Computed values

When the band of the Si-O stretch of OH bonded to Si (the higher in wavenumber of 2 such; 2 modes per cell) at the reacting site before the step O-H* + O-Hf(C5H5)(NMe2)2* → (O)2Hf(C5H5)(NMe2)* + HNMe2 (earlier: HfCp(NMe2)3 binds at O-H and loses NMe2 as HNMe2) on SiO2 (amorphous, surface OH: 4.1 nm⁻²) (1.5 nm² cell) is calculated with rev-vdW-DF2 (remark: such values missed their lab check in r2SCAN+rVV10; one small patch, and a learned potential made the glass), the harmonic wavenumber (intensity-weighted mean) is 974 cm-1. When an atomic O overlayer on CoSi2(110) with mixed Co/Si termination (4.9 O atoms/nm²) is calculated with RPBE on rescaled rev-vdW-DF2 geometries (remark: the same calculation in rev-vdW-DF2 missed its lab check on pure metals), the mean adsorption energy per O atom (O taken from gaseous H2O minus H2, negative if exothermic) is -0.90 eV. When polar orthorhombic (Pca21) Hf0.5Zr0.5O2 with La on 12.5% of the cation sites and Mo on 6.25% of the cation sites (stress-free, one quasi-random Hf13Zr13La4Mo2O64 cell, uniform polarization reversal with oxygen crossing the cation planes, through Pbcm) is calculated with DFT-PBEsol (remark: not checked against measurements), the switching barrier is 153.3 meV per formula unit, the energy of the reversed state relative to the start, with the dopants left in place is 3.2 meV per formula unit and the spontaneous polarization (half the charge switched along c) is 74.9 μC/cm². We ran G0W0@ωB97X-D3(BJ)//ωB97X-D3(BJ) on gaseous Mo(PMe3)2 (name: bis(trimethylphosphine)molybdenum) (remark: not checked against measurements) and found that its binding energy of occupied level 1 (counted from the highest, with levels of like energy grouped) is 3.6 eV, its binding energy of occupied level 2 (counted from the highest, with levels of like energy grouped) is 5.3 eV, its binding energy of occupied level 3 (counted from the highest, with levels of like energy grouped) is 5.7 eV, its binding energy of occupied level 4 (counted from the highest, with levels of like energy grouped) is 6.1 eV, its binding energy of occupied level 5 (counted from the highest, with levels of like energy grouped) is 8.7 eV and its binding energy of occupied level 6 (counted from the highest, with levels of like energy grouped) is 8.9 eV. When a substitutional tellurium atom paired with a substitutional carbon atom in diamond cubic Si (charge +1, spin 1/2, about C3v symmetry, nucleus: Si with 4 Si at 2.35 to 2.36 Å, 5.51 Å from the atom with the most spin, mean of 3 alike) is calculated with r2SCAN on HSE06 geometries (remark: sensitive to the k-mesh; the isotropic part lacks core polarization), the isotropic ²⁹Si hyperfine coupling a is -11.9 MHz and the axial ²⁹Si hyperfine coupling b (A∥ = a + 2b) is -1.72 MHz. When Zn_5 on TiN(111):F, with F in all sites of the next N layer (lowest flat-lying form) is calculated with r2SCAN+rVV10 (remark: an idealized termination), the shortest Zn-Zn distance within the cluster is 2.67 Å, the shortest distance to a surface F atom is 3.14 Å, the net Bader charge on the cluster is 0.16 e, the net Hirshfeld spin moment on the cluster is 0.0 μB and the adhesion energy against the free cluster frozen in this shape (positive if bound) is 0.71 eV. We ran binary-encounter-Bethe (BEB) theory on G0W0 levels//ωB97X-D3(BJ) on gaseous MoCl3Br2 (name: dibromotrichloromolybdenum) (remark: not checked against measurements) and found that its total electron-impact ionization cross section at 10 eV is 0.0373 Å², its total electron-impact ionization cross section at 12 eV is 0.934 Å², its total electron-impact ionization cross section at 15 eV is 4.35 Å², its total electron-impact ionization cross section at 20 eV is 10.5 Å², its total electron-impact ionization cross section at 30 eV is 17.9 Å² and its total electron-impact ionization cross section at 50 eV is 23.1 Å². When the reactant complex of the gas-phase protolysis WOCl4 + CH3CH2OH → WO(CH3CH2O)Cl3 + HCl (singlet) is calculated with r2SCAN-D4//ωB97X-D3(BJ) (remark: not checked against measurements), the enthalpy at 298 K relative to the separated reactants is -72.7 kJ/mol. We ran rev-vdW-DF2 on the reaction Me-amd* → CH3NC(CH3)NCH2* + H* on Al-terminated Ni2Al3(10-11) (Me-amd: N,N'-dimethylacetamidinate) (remark: not checked against measurements) and found that its reaction energy (each species adsorbed separately) is -0.20 eV. We ran LAK with a full core hole on r2SCAN geometries on an O atom (of a hydroxyl; neighbours Ga at 2.05 Å (which has 6 O), In at 2.26 Å (5 O), In at 2.34 Å (6 O); H at 0.991 Å; 0.99 Å from the defect) at interstitial H (charge +1; as a hydroxyl; nearest metals Ga at 2.7 Å, In at 2.7 Å, In at 2.8 Å, In at 2.9 Å and In at 3.0 Å) in amorphous mixed oxide of indium, gallium and zinc in the atomic proportions 4:1:1 (remark: such values missed their lab check; a learned potential made the glass; includes a lasting rearrangement of the glass) and found that its shift of the onset of the O K-edge absorption (relative to the same atom without the defect) is 2.01 eV and its shift of the centroid of the O K-edge absorption (relative to the same atom without the defect) is 1.01 eV. When S on As's site next to a vacancy of Ga in zinc-blende GaAs (space group F-43m) (charge -1, spin 1/2, about Cs symmetry, nucleus: Ga with 4 As at 2.44 to 2.47 Å, 2.44 Å from the atom with the most spin, mean of 2 alike) is calculated with r2SCAN on HSE06 geometries (remark: the isotropic part lacks core polarization; in a test radical the isotropic part was over 25% off the all-electron value), the isotropic ⁶⁹Ga hyperfine coupling a is -25.2 MHz and the axial ⁶⁹Ga hyperfine coupling b (A∥ = a + 2b) is 1.68 MHz. When Ta diffusion along the (11-22)[1-100] symmetric tilt grain boundary in hcp Ru is calculated with DFT-PBEsol (remark: the same calculation in r2SCAN missed its lab check), the migration barrier of the pair of substitutional Ta and a vacancy on Ru sites (along [1-100]) is 2.24 eV and the migration barrier of the pair of substitutional Ta and a vacancy on Ru sites (along [11-2-3]) is 1.64 eV. We ran harmonic transition-state theory on RPBE//rev-vdW-DF2 on the reaction SiH3CH2CHCH2* → CH2CHCH2* + SiH3* on Ni/Si-terminated NiSi(010) (axes b < a < c) (remark: a much lower path may exist) and found that its log10 of the forward rate constant in s⁻¹ (200 °C) is -0.7, its log10 of the forward rate constant in s⁻¹ (300 °C) is 1.9, its log10 of the forward rate constant in s⁻¹ (400 °C) is 3.7 and its log10 of the reaction probability per collision from the gas (300 °C) is -6.0. When Au on Ga's site in wurtzite GaN (space group P63mc) (charge +1, spin 3/2, about C3v symmetry, nucleus: N with 4 Ga at 1.93 to 1.96 Å, 4.93 Å from the atom with the most spin, mean of 6 alike) is calculated with DD-PBE0 on HSE06 geometries, the isotropic ¹⁴N hyperfine coupling a is 0.95 MHz, the axial ¹⁴N hyperfine coupling b (A∥ = a + 2b) is 0.56 MHz, the quadrupole coupling eQVzz/h of ¹⁴N is 0.14 MHz and the net spin on the atom (in its Voronoi cell) is 0.029 electrons. When aqueous-phase Si–O bond cleavage by H2O, aided by H3PO4, in the SiO_xN_y model cluster Si(NH2)(OH)2-OSiH3 (3 further explicit waters, etchant at 1 mol/L, associative path) is calculated with PBE0-D3(BJ)/SMD//B3LYP-D4 (remark: this method missed its lab check; probably overstates the barrier, as another protonated group would leave first; rough, as its top isn't a saddle), the Gibbs energy barrier at 25 °C (largest rise from the reactants or any minimum reached first, even off the path) is 54.2 kJ/mol and the log10 of the Eyring rate per bond in s⁻¹ (25 °C, 1 mol/L of etchant) is 3.3. We ran hybrid DFT (HSE06) on O on N's site next to a vacancy of B in BN (space group F-43m) (charge 0, spin 1, about C3v symmetry, nucleus: B with 4 N at 1.52 to 1.58 Å, 1.52 Å from the atom with the most spin, mean of 6 alike) and found that its quadrupole coupling eQVzz/h of ¹¹B is -0.43 MHz, its field-gradient asymmetry η is 0.52, its net spin on the atom (in its Voronoi cell) is -0.003 electrons, its net s spin on the atom (in its PAW sphere) is -0.003 electrons and its net p spin on the atom (in its PAW sphere) is -0.008 electrons.